First-principles data

We ran DFT-PBEsol on BaIrSiO6 in P312 (+6.75% shear, axes [0001] and [11-20]) (remark: doubtful) and found that its energy relative to the unstrained cell is 6.213 meV/atom and its shear stress is 2.044 GPa. We ran DFT-r2SCAN on InSnO3 in P-31m and found that its bulk modulus is 91 GPa.